Computed values

## interstitially incorporated C close to where the SiO2 film meets the 4H-SiC(11-20) substrate, 0.7 Å into the amorphous SiO2 from interface 2, bonded to 1 C + 1 O at charge +2, bonded to 1 C + 1 O + 1 Si at charge -2
DFT (r2SCAN) results
remark: one site in one model; the same calculation in HSE06 missed its lab check
effective correlation energy U (charge +1): -1.19 eV
effective correlation energy U (charge 0): 2.58 eV

## t-phase Hf0.5Zr0.5O2 (space group P42/nmc) with 6.25 cation% Y and 6.25 cation% P, stress-free, one quasi-random Hf14Zr14Y2P2O64 cell
DFT (LDA) results
remark: the same calculation in r2SCAN+rVV10 missed its lab check; the tetragonal cell is distorted, and is tetragonal only on average
energy relative to the polar Pca21 phase: -105.5 meV per formula unit